Computed values

compound & space group & case & functional & remark & result \\
\hline
gallium nitride (GaN) & - & substitutional Ru on the Ga site (Ru_{Ga}), charge +2, spin 1/2, about Cs symmetry, nucleus: Ru with 4 N at 1.88 to 1.93 Å, part of the defect and with the most spin & r2SCAN on HSE06 geometries & transition-metal guests' couplings missed their lab check; the orbital term is left out, and may be large & ¹⁰¹Ru isotropic hyperfine constant 47.8 MHz; ¹⁰¹Ru anisotropic hyperfine constant b (A∥ = a + 2b) -25.9 MHz \\
amorphous In-Ga-Zn oxide (In:Ga:Zn = 3:1:1) & - & Zn atom (bonded to 4 O; 2.69 Å from the defect) at an O vacancy holding one H (charge +1; as H on metal; the missing O was bonded to 2 In, 1 Ga and 1 Zn; nearest metals Ga at 1.8 Å, Zn at 2.3 Å, In at 2.6 Å, In at 2.9 Å and In at 3.1 Å) & LAK on r2SCAN geometries & such values missed their lab check; a learned potential made the glass; the sign means little, as η is near 1 & ⁶⁷Zn quadrupole coupling constant (C_Q) 18.8 MHz \\
a-In-Ga-O (cation ratio In:Ga = 3:1) & - & In atom (bonded to 5 O at 2.05 to 2.30 Å), quenched, defect-free, sample ID 5 & r²SCAN & such values missed their lab check, which had only other elements; a learned potential made the glass; the sign means little, as η is near 1 & ¹¹⁵In quadrupolar coupling constant C_Q -300 MHz; quadrupole asymmetry parameter η 0.92 \\
amorphous InGaZnO4 with 6.9 OH/nm² & - & band of the torsion of OH bonded to Ga (mixed with the skeletal bend at Si bonded to four O; Ga-O stretch of O bonded to Ga and Si; 2 modes per cell) at the reacting site after the step O-H* + Si(OEt)4 → O-Si(OEt)3* + EtOH, slab model with a cell area of 1.2 nm² & r2SCAN+rVV10 & not checked against measurements; one small patch, and a learned potential made the glass; the product may have lower forms & IR band intensity per simulation cell (electric field along the surface normal) 13 km/mol \\
P63mc AlN containing 3.0×10²¹ cm⁻³ of Sn_Al substitutional defects (6.25% of Al sites) & - & without spin-orbit coupling, periodic arrangement of neutral dopant atoms, undoped bulk r2SCAN cell dimensions & HSE06 on r2SCAN geometries & not checked against measurements & VBM shift upon doping, with host-core alignment -0.035 eV; remaining spectral weight at the top of the valence band 88 %; tin character of the valence band edge 2.0 %; minority-minus-majority spin splitting of the valence band maximum (VBM) 0.113 eV \\
interstitial C close to the interfaces between SiO2 and both polar basal faces of 4H-SiC (model 3) & - & 0.6 Å into the amorphous SiO2 from interface 2, the C face, (000-1), of 4H-SiC against SiO2, bonded to 1 C + 1 O at charge +2, bonded to 1 C + 1 H + 1 O + 1 Si at charge -2, Fermi level at the VBM of 4H-SiC, against graphite & HISS & one site in one model; includes a wider rearrangement of the stack; not checked against measurements & formation energy, charge state +2 0.28 eV; formation energy, charge state +1 1.48 eV; formation energy, charge state 0 1.93 eV \\
reactant complex of the gas-phase oxidative addition Mo(EtCp)2 + CH3CH2I → Mo(C2H5)(EtCp)2I & - & spin triplet & r2SCAN-D4//ωB97X-D3(BJ) & not checked against measurements & enthalpy change from the free reactants at 298 K -12.0 kJ/mol \\
amorphous In-Zn oxide (In:Zn = 1:3) & - & O atom (neighbours Zn at 1.92 Å (which has 4 O), Zn at 1.94 Å (4 O), Zn at 1.95 Å (4 O), Zn at 2.19 Å (4 O)), defect-free, quenched sample 6, 1 eV broadening, energy scale calibrated to ZnO's measured peak & r2SCAN with a full core hole & such values missed their lab check; a learned potential made the glass & photon energy at which the O K-edge absorption cross section first reaches 0.25 Mb 531.90 eV; O K-edge absorption centroid position in the 528–548 eV window 538.64 eV; energy position of peak 1 of 4 in the O K-edge X-ray absorption near-edge structure 534.7 eV; position of the 2nd of 4 oxygen K-edge absorption peaks 536.5 eV; energy of the 3rd of 4 absorption maxima at the oxygen K edge 539.7 eV; oxygen K-edge absorption peak energy (4th of 4 peaks) 543.8 eV \\
amorphous In-Ga-Zn oxide (In:Ga:Zn = 2:3:1) & - & O atom (bonded to 2 In and 2 Ga; to 1 In and 2 Ga without the defect; 2.42 Å from the defect) at interstitial H (charge -1; as H on metal; nearest metals Ga at 1.9 Å, Ga at 2.0 Å, In at 2.0 Å, Zn at 2.6 Å and In at 3.3 Å) & r²SCAN & not checked against measurements; a learned potential made the glass; usually not the lowest form at this charge; without the cell's charged background, about 0.2 eV higher per unit of positive charge; with the core hole its sign may differ & O 1s binding energy shift without final-state effects, relative to the O average in the defect-free film 0.08 eV; O 1s BE shift (initial state only, same atom, defective minus pristine) -0.19 eV \\
amorphous Ga-Zn oxide (Ga:Zn = 5:1) & - & Ga atom (bonded to 4 O; 2.93 Å from the defect) at an O vacancy holding one H (charge -1; as H on metal; the missing O was bonded to 3 Ga; nearest metals Ga at 1.9 Å, Ga at 2.0 Å, Ga at 2.5 Å, Ga at 2.9 Å and Zn at 3.0 Å) & LAK on r2SCAN geometries & such values missed their lab check; a learned potential made the glass; metals trap two of the electrons; includes a lasting rearrangement of the glass & quadrupole interaction constant C_Q of the ⁷¹Ga nucleus 11.6 MHz \\
a P vacancy near the interface of pseudomorphic In0.5Ga0.5P on GaAs(001) & - & 3.5 Å into the In0.5Ga0.5P from interface 1, at a site bonded to 2 Ga + 2 In & TASK & one site in one model; a metastable level in HSE06; includes a wider rearrangement of the stack; the same calculation in HSE06 missed its lab check & defect transition level (-1/-2) above EV of GaAs 1.34 eV \\
alpha-quartz germania & P3121 & vacancy–Hf complex (V_{Ge}–Hf_{Ge}), ground-state structure at each charge state q & r²SCAN & the supercell may bias an open shell's anisotropy; depends on the cell's size; not checked against measurements & slope of defect formation energy vs. (001) biaxial tensile strain, charge state -1, Fermi level at VBM -52 meV/%; dE_f/dε for uniaxial stress ∥ [100] (ε > 0 in tension, q = -1, EF = E_VBM, min. over orientations) -113 meV/%; formation energy change per unit tensile strain under [100] uniaxial stress, highest value over orientations, q = -1, EF at the valence band maximum 80 meV/% \\
HZO (HfZrO4) & Pc & La–F complex (La_{Zr}–F_{O}), polar orthorhombic phase, Hf and Zr in alternate (001) planes, charge +1, spin 1/2, on the O site with 2 Hf and 1 Zr at a mean 2.11 Å, about C1 symmetry, nucleus: O with 1 O at 2.07 Å, 2 Hf at 2.20 to 2.33 Å and 2 Zr at 2.21 to 2.26 Å, 2.07 Å from the atom with the most spin & r2SCAN on HSE06 geometries & a lower, rearranged state exists; in a test radical the isotropic part was over 25% off the all-electron value & isotropic ¹⁷O hyperfine constant A_iso -86.7 MHz; anisotropic ¹⁷O hyperfine coupling constant b (A∥ = a + 2b) -62.7 MHz \\
CH3C(N)NC adsorbed on Al/Ru-terminated RuAl(110) & - & - & optB88-vdW//rev-vdW-DF2 & the same calculation in rev-vdW-DF2 missed its lab check & ΔEf (vs. CH4(g), NH3(g), H2(g)) 3.22 eV \\
V_O near the orthorhombic HfO2(100)/amorphous SiO2 interface & - & 5.8 Å into the orthorhombic HfO2 from interface 1, total charge 0, reaction: among the atoms of the O vacancy + H2, a step that breaks Hf-H and forms Hf-H and Hf-H & RPBE & one path at one site in one model; a more direct path may be much lower; a doubtful saddle; no saddle lies above both ends; not checked against measurements & relative energy of the transition state (zero: separated neutral site and H2 gas molecule) -0.01 eV \\
α-Ga2O3 (R-3c) with Ge on 6.25% of the Ga sites (2.6×10²¹ cm⁻³) & - & periodic array of neutral dopants, at the undoped r2SCAN lattice, no spin-orbit coupling & r²SCAN & the same calculation in HSE06 missed its lab check & Fermi level position with respect to the valence band edge (EF − Ev) 5.061 eV; optical (conductivity) effective mass of electrons 0.541 m0; unscreened plasma energy ħω_p 2.57 eV \\
α-Al2O3(0001) (hydroxylated, bridging OH: 15.3 nm⁻²) & - & band of the O-H stretch of OH bonded to two Al (the lower in wavenumber of 2 such; 3 modes per cell) at the reacting site before the step Ru(dmbd)(CO)3 → Ru(dmbd)(CO)2* + CO (dmbd = 2,3-dimethylbutadiene), slab model with a cell area of 1.4 nm² & GGA-PBEsol & not checked against measurements; rough, from few k-points & in-plane infrared intensity Ix + Iy per cell 80 km/mol \\
beta-Ga2O3 & C2/m & Li on Ga's site next to interstitial Li, charge 0, spin 1/2, on the Ga site with 4 O at a mean 1.84 Å, about C1 symmetry, nucleus: O with 3 Ga at 1.85 to 1.99 Å, 2.5 Å from the atom with the most spin & HSE & a lower, rearranged state exists & p-orbital spin population in the atom's PAW sphere 0.119 electrons \\
molybdenum (Mo) & Im-3m & Al_Mo–Ti_Mo defect pair, supercell of 108 sites, pair 5.23 Å apart on sites 5.23 Å apart, no host atom adjacent to both & r²SCAN & this method missed its lab check on indium's pairs in Cu and Ag & E_bind (> 0 attractive, < 0 repulsive) -0.019 eV \\
phosphorus substituting for silicon with added hydrogen close to the interface between SiO2 and Si(001) & - & at a depth of 7.8 Å in the Si from interface 1 & HSE & one site in one model; the passivant doesn't stay bonded at the defect; not checked against measurements & energy released on trapping interstitial hydrogen from 7.1 Å inside the silicon (positive if bound, Fermi energy at the silicon valence band top) -0.39 eV; BE vs. interstitial H at depth 7.1 Å in Si (EF at Si midgap, positive = bound) 0.24 eV; Eb (relative to H_i at 7.1 Å depth in Si, EF = EC of Si, positive if bound) 0.70 eV \\
aluminum nitride (AlN) & - & Sc–Ca complex (Sc_{Al}–Ca_{Al}), charge +1, spin 1, about Cs symmetry, nucleus: N with 4 Al at 1.85 to 1.90 Å, 2.8 Å from the atom with the most spin, mean of 2 alike & r2SCAN on HSE06 geometries & - & CQ(¹⁴N) 0.16 MHz; atomic spin population (Voronoi partitioning) 0.063 electrons \\
reactant complex for gas-phase abstraction from Nb(CH3O)5 by atomic chlorine to give Nb(CH3O)4(HCHO) and HCl & - & spin multiplicity 2 & r2SCAN-D4//ωB97X-D3(BJ) & not checked against measurements & enthalpy change from the free reactants at 298 K -113.5 kJ/mol \\
single-layer NbOCl2 with the NbOI2-type structure & - & relaxed from an initially polar configuration at a biaxial strain of -1% & r²SCAN & not checked against measurements & VBM relative to the vacuum level above -6.313 eV; E_CBM − E_vac (top side) -5.241 eV \\
h-boron nitride & P63/mmc & N on the B site (N_{B}), at the measured lattice, charge +2, D3h symmetry, atom: the defect's N, with 3 N as neighbours & r²SCAN & - & largest principal self-force constant with all other atoms frozen 62.4 eV/Å²; on-site force constant along the intermediate principal axis (all other atoms fixed) 61.9 eV/Å²; on-site force constant along the softest direction (all other atoms fixed) 18.1 eV/Å² \\